Crystal  Space group  Case  Functional  Remark  Result
Ia-3 In2O3 with 9.5×10²⁰ Se atoms/cm³ occupying 3.12% of the In positions  -  neutral dopant in a periodic supercell, site coordinated by 6 O, undoped r2SCAN lattice parameters, site symmetry 1, without SOC  DFT (r2SCAN)  not checked against measurements; another form is close in energy, and other methods may prefer it  Fermi level above the conduction band edge (undoped host with as many electrons in jellium) 1.212 eV
the reaction CH3OH* → CH3* + OH* on Ru(10-15) precovered with 0.6 cymene per nm²  -  1.69 nm² cell, cymene: p-cymene  optB88-vdW//rev-vdW-DF2  not checked against measurements; the search may have missed a lower arrangement of the layer  reaction energy (each species adsorbed separately) -1.30 eV
cubic boron arsenide  F-43m  isotropic in-plane tensile strain, (100) orientation, out-of-plane lattice spacing optimized  DFT (r2SCAN)  -  stiffness of the softest long-wavelength acoustic wave (at 20% biaxial strain) 18.1 GPa
otherwise H-covered Ge(001)-2×1  -  band of the wag of H bonded to B and Ge (mixed with the rock of BH2 bonded to two Ge; twist of BH2 bonded to two Ge; one mode per cell) at the reacting site after the step B2H6(g) → BH3* + BH3(g) (at the two atoms of one dimer (bare Ge and bare Ge)), 2.6 nm² cell  DFT-PBEsol  not checked against measurements; the product may have lower forms  infrared intensity (per cell, field normal to the surface) 0.0 km/mol
tetragonal hafnium orthosilicate  I4_1/amd  H–Ti defect pair (H_{i}–Ti_{Hf}), lowest-energy structure taken separately for each charge  DD-r²SCAN  the pair may not be bound; not checked against measurements  relaxation volume (charge -2, Fermi level at the valence band top) 2.6 Å³; relaxation volume (charge -2, Fermi level at the conduction band bottom) -5.2 Å³
gaseous CoF(CO)3  -  name: tricarbonylfluorocobalt  binary-encounter-Bethe (BEB) theory on G0W0 levels//ωB97X-D3(BJ)  not checked against measurements; a ground state's spin is unsure  electron-impact ionization rate coefficient (Maxwellian electrons, kT = 2 eV) 2.2e-16 m³/s; electron-impact ionization rate coefficient (Maxwellian electrons, kT = 3 eV) 1.8e-15 m³/s; electron-impact ionization rate coefficient (Maxwellian electrons, kT = 5 eV) 1.2e-14 m³/s; electron-impact ionization rate coefficient (Maxwellian electrons, kT = 10 eV) 7.1e-14 m³/s
aqueous conversion of [VO(C3H3O4)(C3H4O4)(OH)]⁺ (distorted octahedral, singlet, ligand bound by 4 carboxyl O, protonated at carboxyl O ×3) to [VO(C3H3O4)(C3H4O4)(OH)(H2O)]⁺ (octahedral, singlet, ligand bound by 3 carboxyl O, protonated at carboxyl O ×3)  -  balanced by liquid water; ligand, in any protonation state: malonate  LC-ωPBE-D3(BJ)/SMD//B3LYP-D4 with no outer waters  not checked against measurements  standard Gibbs energy change at 25 °C 20.5 kJ/mol
In-Ga-Zn oxide (amorphous, 1:4:1 metal atomic ratio)  -  Ga atom (bonded to 4 O; 3.89 Å from the defect) at interstitial H (charge -1; as H on metal; nearest metals Ga at 1.5 Å, Ga at 2.6 Å, Ga at 2.6 Å, In at 2.9 Å and Zn at 3.2 Å)  LAK on r²SCAN geometries  such values missed their lab check; a learned potential made the glass; usually not the lowest form at this charge; includes a lasting rearrangement of the glass  quadrupole coupling C_Q of ⁷¹Ga -15.6 MHz
aqueous cleavage of the Si-O bond of Si(OH)3-OC(O)CH3 (a cluster model of deposited SiO2) by acid hydrolysis with H3O⁺  -  3 additional explicit water molecules, 1 M etchant, associative mechanism  LC-ωPBE-D3(BJ)/SMD//B3LYP-D4  this method missed its lab check; probably too high, as the hydronium must stay beside the bond  Gibbs energy of the reactant complex relative to the separated reactants (25 °C) 27.7 kJ/mol; Gibbs energy of the first transition state relative to the separated reactants (Si-O forms, 25 °C) 65.6 kJ/mol; Gibbs energy of the intermediate relative to the separated reactants (adduct, 25 °C) 50.0 kJ/mol; Gibbs energy of the second transition state relative to the separated reactants (Si-O breaks and H transfer, 25 °C) 54.6 kJ/mol; Gibbs energy of the product complex relative to the separated reactants (25 °C) 21.3 kJ/mol
rhombohedral Bi3SbTe6  R-3m  Br on the Te site (Br_{Te}), atomically ordered alloy, substitution at the 3a Wyckoff site, 6 neighbouring Bi atoms, average site–Bi distance 3.26 Å  hybrid DFT (HSE06)  a further charge may be stable; this method missed its lab check  highest stable charge 1 e; lowest stable charge 0.00 e
alpha-quartz germania  P3_121  vacancy–P defect pair (V_{O}–P_{Ge}), charge -1, C1 symmetry, local vibrational mode: the highest of 7, mainly a stretch of O-P  HSE06 at r²SCAN's lattice  its lab check passed, but had no case like this  harmonic wavenumber 1247 cm-1
zero-bias junction of FE Hf0.5Zr0.5O2(001) (Pca2_1) with O-terminated IrO2(100) on both sides  -  8 cation planes thick, ordered alloy, rutile IrO2 strained to fit the film, abrupt single-domain model, polarization counted from cubic fluorite, with 1/2 O added and 1/2 H added for each outermost cation at its top interface, polarized away from the top interface  TASK on r²SCAN+rVV10 geometries  not checked against measurements  out-of-plane electric field in the film (negative if it opposes the polarization) -13.0 MV/cm
(110)-oriented silicon with hydrogen surface termination outside the reaction site  -  band of the Ge-H stretch of GeH bonded to Ge and two Si (one mode per cell) at the reacting site after the step PH3(g) → PH2* + H* (at two bonded surface atoms (bare Ge and bare Ge)), slab model with a cell area of 1.3 nm²  rev-vdW-DF2  not checked against measurements; the product may have lower forms  infrared intensity (per cell, field normal to the surface) 11 km/mol
V_P near the interface of Al2O3 with the In-terminated (001) face of InP  -  8.0 Å from interface 1 toward the InP bulk, top cation-terminated (001) InP/Al2O3 boundary, bonds to 4 In  HISS  one site in one model; a metastable level in HSE06; the same calculation in HSE06 missed its lab check  transition level above valence band of InP (+1/0) 1.37 eV; transition level above valence band of InP (0/-1) 1.26 eV
gas-phase ligand exchange Pt(acac)2 + AlI3 → Pt(acac)I + Al(acac)I2  -  acac: acetylacetonate  ωB97X-D3(BJ)  -  Pt-O distance (reacting bond in the first reactant) 1.99 Å; Pt-O Mayer bond order (reacting bond in the first reactant) 1.21; Hirshfeld charge on the Pt in the first reactant 0.34 e; Al-I distance (reacting bond in the second reactant) 2.43 Å; Al-I Mayer bond order (reacting bond in the second reactant) 1.29; Hirshfeld charge on the Al in the second reactant 0.35 e
cubic ordered Mg0.75Cd0.25Te  P-43m  Er on the Mg site (Er_{Mg}), ordered alloy  DD-RSH-CAM  the carriers may be the host's own; this method missed its lab check  highest stable charge 1 e
(010)-oriented β-Ga2O3 with a hydroxylated surface, 5.8 terminal and 5.8 bridge-bonded OH per nm²  -  reaction O-InMe(dmp)* + H2O → O-In(OH)(dmp)* + CH4 (co-reactant's ligand exchange; following O-H* + InMe2(dmp) → O-InMe(dmp)* + CH4; the grafted In is bonded to two OH of the surface; dmp = 3-dimethylaminopropyl), 1.37 nm² simulation cell  transition-state theory on ωB97M-V//r²SCAN+rVV10  r2SCAN+rVV10 missed its lab check on barriers; a higher saddle may lie on the way; the barrier may be largely the molecule's release from another site  log10 of the rate of crossing the barrier in s⁻¹ (from the gas at 1 Torr, per free site, 100 °C) -8.0; log10 of the rate of crossing the barrier in s⁻¹ (from the gas at 1 Torr, per free site, 200 °C) -6.1; log10 of the rate of crossing the barrier in s⁻¹ (from the gas at 1 Torr, per free site, 300 °C) -4.8; log10 of the rate of crossing the barrier in s⁻¹ (from the gas at 1 Torr, per free site, 400 °C) -3.9; log10 of the rate constant of crossing the barrier in s⁻¹ (from the adsorbed state, 100 °C) -7.1; log10 of the rate constant of crossing the barrier in s⁻¹ (from the adsorbed state, 200 °C) -3.1
bare CoSi2(111), ending in a Si-Co-Si trilayer  -  ordered monolayer of the thiol C18H38S (R-SH → RS* + ½ H2, R = octadecyl), 5.47 molecules per nm², 2 per cell  r²SCAN+rVV10 on rev-vdW-DF2 geometries  not checked against measurements  reaction energy per molecule (from the uncoated surface and the gas, negative if favourable) -1.72 eV; work function of the uncoated surface 5.33 eV
amorphous InGaZnO4  -  Ga atom (bonded to 4 O; to 5 O without the defect; 3.77 Å from the defect) at an O vacancy with one H 2.7 Å away (charge -1; as H on metal; the missing O was bonded to 1 In and 3 Zn; the metals nearest to the vacant site are In at 1.4 Å, Zn at 2.2 Å, Zn at 2.4 Å, Zn at 3.0 Å and In at 3.2 Å)  LAK on r²SCAN geometries  such values missed their lab check; a learned potential made the glass; metals trap two of the electrons, and in HSE06 such forms are almost never as stable as charge +1; includes a lasting rearrangement of the glass  quadrupole coupling C_Q of ⁷¹Ga 27.8 MHz
F_i defect in amorphous In-Ga-Zn oxide, cation ratio In:Ga:Zn = 3:1:1  -  mean of the values at the individual sites  DD-PBE0 + transition-state theory with r²SCAN prefactors  a learned potential made the glass; not checked against measurements; a lower hop is often missed; one hop doesn't show how mobile it is  log10 of the lowest-barrier hop's rate per second (charge -1, F moves to another place, at 100 °C) 0.9; log10 of the lowest-barrier hop's rate per second (charge -1, F moves to another place, at 250 °C) 4.4; log10 of the lowest-barrier hop's rate per second (charge -1, F moves to another place, at 400 °C) 6.3
(0001)-oriented α-Al2O3 with its surface hydroxylated to 15.3 bridging OH per nm²  -  C atom (in a molecule with no bond to the surface; bonded to 3 H and Si; one of 2 alike) of intact adsorbed SiMe2(NMe2)2, at a coverage of 0.73/nm²  HSE06 ΔSCF on r²SCAN+rVV10 geometries  its lab check passed, but had no case like this  core-level C 1s binding energy (from the vacuum level of the adsorbate-free surface, calibrated to one measured line) 288.96 eV
4H-silicon carbide  P6_3mc  vacancy–Mg defect pair (V_{Si}–Mg_{Si}), on a hexagonal Si lattice site and a quasi-cubic Si lattice site, respectively, total spin moment 2 μB in the -2 charge state and 3 μB in the -3 charge state  HISS  the same atoms are lower as another defect; the spin is unsure; may be a broken-symmetry spin state; the pair isn't bound at some charges; this method missed its lab check  transition level above valence band (-2/-3) 2.59 eV; transition level below conduction band (-2/-3) 1.09 eV
In-Ga-Zn oxide (amorphous, 1:1:2 metal atomic ratio)  -  O atom (bonded to 1 Ga and 2 Zn at 1.82 to 1.89 Å) (the higher in coupling of 2 such), undefected host, quenched structure no. 7  r²SCAN with semicore states  such values missed their lab check; a learned potential made the glass  quadrupole coupling C_Q of ¹⁷O 5.66 MHz
the reactant complex of the gas-phase protolysis BCl3 + CH3CH2OH → BCl2OCH2CH3 + HCl  -  singlet  ωB97X-D3(BJ)  -  entropy at 298 K and 1 bar relative to the separated reactants -158.7 J/(mol K); total Hirshfeld charge on the first reactant's atoms -0.38 e